r2SCAN+rVV10 predicts that initially bare 4H-SiC(11-20), after adsorbing 0.9 HF per nm² (1.07 nm² cell) has a n_bb,broken per simulation cell of 0.

rev-vdW-DF2 gives the band of the Ge-B stretch of BH2 bonded to two Ge (the lower in wavenumber of 2 such; one mode per cell) at the reacting site after the step BH3(g) → BH2* + H* (at the two atoms of one dimer (bare Ge and bare Ge)) on Ge(001)-2×1 surface without adsorbates (2.6 nm² surface cell) (remark: other bonds also changed, which the equation doesn't show; the product may have lower forms) a harmonic wavenumber of 381 cm-1.

r²SCAN gives Pt_i in amorphous HfO2 (charge state +1, averaged over the lowest-energy site in each cell) (remark: a learned potential made the glass) a q_Bader(Pt) of 0.38 e and a total spin magnetic moment of 1 Bohr magnetons.

r2SCAN+rVV10 predicts that the reaction H2O(g) → O(surface) + H2(g) on O-covered ZrN(100) at a coverage of 19.1 O atoms/nm², starting from the clean surface (0.84 nm² supercell) (remark: not checked against measurements; a rebuilt layer, which a real surface needn't reach; the slab may be too thin) has an average ΔE of reaction over the coverage range from zero to the present coverage of -1.22 eV.

r²SCAN gives Fe_Ga near the a-Al2O3/a-InGa3Zn2O8 interface (distance to interface 1 = 0.4 Å, in a-InGa3Zn2O8, O coordination number 4) (remark: one site in one model; includes a wider rearrangement of the stack; not converged with the cell's size; an unsure charge correction) a spacing of the (q/q−1) and (q+1/q) charge transition levels, U_eff = ε(q/q−1) − ε(q+1/q), at q = +2 of 0.47 eV, a spacing of the (q/q−1) and (q+1/q) charge transition levels, U_eff = ε(q/q−1) − ε(q+1/q), at q = +1 of 0.49 eV and a spacing of the (q/q−1) and (q+1/q) charge transition levels, U_eff = ε(q/q−1) − ε(q+1/q), at q = 0 of 1.22 eV.

HSE06 on r2SCAN geometries gives an O atom (bonded to 3 Ga; 2.87 Å from the defect) at an O vacancy holding two H (charge 0; as two H on metals; the missing O was bonded to 2 Ga and 1 Zn; nearest metals Ga at 2.0 Å, Zn at 2.0 Å, Ga at 2.3 Å, Ga at 3.2 Å and Ga at 3.2 Å) in amorphous Ga-Zn-O with Ga:Zn = 2:1 (remark: such values missed their lab check; a learned potential made the glass) a ¹⁷O quadrupole coupling constant (C_Q) of 2.47 MHz.

HSE06 predicts that near-interface O vacancy in Al2O3/GaN(0001) (1.1 Å into the amorphous Al2O3 from interface 1, the Ga face, (0001), of GaN against Al2O3, total charge +2, reaction: H in the O vacancy + H on a nearby anion → the vacancy + H2) (remark: one path at one site in one model; not checked against measurements) has a forward activation energy of 0.64 eV, an E_a,rev of 0.38 eV and an E_FS − E_IS of 0.27 eV.

RPBE on r2SCAN+rVV10 geometries gives wurtzite Al0.67Sc0.33N(0001) grown on Mo(110) and capped with Al(111), under short-circuit conditions (8 cation planes thick, ordered alloy with zigzag chains of the rarer cation, bcc Mo and fcc Al strained to fit the film, abrupt single-domain model, polarized toward the top interface) (remark: the same calculation in HSE06 missed its lab check) an electron Schottky barrier height with polarization pointing away from the interface of 0.88 eV, an electron barrier Φ_e at the interface with positive bound polarization charge of 0.95 eV, a hole barrier height for polarization directed away from the interface of 2.08 eV and an E_F − E_V at the interface that the polarisation points towards of 2.01 eV.

HISS predicts that nitrogen interstitial near the heterointerface of an amorphous Al2O3 film on amorphous InGaZn4O7 (interface 1, 1.7 Å into a-InGaZn4O7, charge +3: bonded to 1 Al + 2 O, charge -1: bonded to 1 O + 3 Zn) (remark: one site in one model; shallow levels aren't counted; a more oxidized form may be more stable; its depth differs with its charge) has an energetically favored charge state with the Fermi level at the top of the valence band of amorphous InGaZn4O7 of 3 e and a most stable charge state when E_F lies at the CBM of a-InGaZn4O7 of -1 e.

HSE06 ΔSCF on r2SCAN+rVV10 geometries gives a C atom (bonded to 3 H and O) of intact adsorbed MeOH on hydroxylated (1-102) surface of α-Al2O3 with OH coverages of 4.1 nm⁻² (terminal) and 4.1 nm⁻² (bridging) (adsorbed at an areal density of 0.82/nm²) a C 1s BE (vs. E_vac of the adsorbate-free surface, one-point calibration to experiment) of 291.98 eV.

rev-vdW-DF2//r2SCAN+rVV10 predicts that a neutral O atom on C's site in H-capped 4H-SiC(11-20) (cell area 1.07 nm²) (remark: r2SCAN+rVV10 missed its lab check; includes a rearrangement of the surface; the dopant has lost some of that site's bonds) has a segregation energy from the fifth atomic layer to the fourth atomic layer (negative if favourable) of 0.07 eV.

r2SCAN with HSE06 band edges gives the point defect Hf_Ga in Ga7AlAs8 (F-43m) (ordered alloy, 24g site, CN = 4 (As), mean bond 2.46 Å) (remark: this method missed its lab check) a most positive stable charge state of 1 e and a lowest stable defect charge state of 0.00 e.